ordered Hf$_{0.25}$Ti$_{0.75}$O$_{2}$ (No. 21) was studied in GGA-PBEsol, where its lattice constant a equals 5.412 Å, its lattice constant b equals 9.852 Å, its lattice constant c equals 5.419 Å, its density equals 5.173 g/cm³, its mean distance to the nearest neighbour equals 1.941 Å and its shortest distance from Ti to its first shell of neighbours equals 1.912 Å.